BaTiO2S [Pmm2]; PBEsol; lowest ω_opt(Γ) (< 0 if imaginary) -68.00 cm⁻¹; relative permittivity εr (electronic contribution, averaged over directions) 6.673; orientationally averaged refractive index in the long-wavelength limit 2.583
TiSiO4 [No. 3]; r²SCAN; calculated band gap 4.28 eV